Crystal & Symmetry & Functional & Rigidity modulus [GPa] & E [GPa] & Poisson's ratio & Volumetric mass density [g cm⁻³] & Inverse volume compressibility [GPa] & Elastic anisotropy index Aᵁ \\
\hline
orthorhombic Ca5Si2As6 & Pbam & r²SCAN & 31.3 & 78.2 & 0.25 & 3.80 & 52.3 & 0.56 \\
orthorhombic Sr2Ag5Al5 & Amm2 & r²SCAN & 35.3 & 89.6 & 0.27 & 5.55 & 63.9 & 0.26 \\
tetragonal Y3Mg4Ag & P4/mmm & r²SCAN & 23.2 & 59.8 & 0.29 & 3.88 & 47.0 & 2.0 \\
tetragonal LaB2C2 & P4/mbm & r²SCAN & 120 & 292 & 0.21 & 5.27 & 156 & 0.71 \\